pair of bare Cu(111) and, as its reference, amorphous SiO2 with 4.1 OH/nm², initial uptake of HfCl4 after the inhibitor benzotriazole (100 Pa; a full layer wherever it stays), precursor partial pressure 10 Pa by transition-state theory on rev-vdW-DF2//r2SCAN+rVV10 (no better than guessing on published processes) (remark: this method missed its lab check on sticking probabilities; first steps on ideal surfaces, not a film's selectivity; one patch of a glass that a learned potential made; the limits are for a further step that takes 1 s or no time; the slab has a lower form; this approach missed its lab check on selectivity; uptake on Cu(111) is rough; uptake on SiO2 may be too low) => lower limit of log10 of the uptake-rate ratio Cu(111)/SiO2 at 150 °C -41.6, lower limit of log10 of the uptake-rate ratio Cu(111)/SiO2 at 250 °C -35.9, lower limit of log10 of the uptake-rate ratio Cu(111)/SiO2 at 350 °C -32.1, upper end of the range of log10(rate on Cu(111) / rate on SiO2) for uptake at 150 °C -29.2, upper end of the range of log10(rate on Cu(111) / rate on SiO2) for uptake at 250 °C -23.6, upper end of the range of log10(rate on Cu(111) / rate on SiO2) for uptake at 350 °C -19.8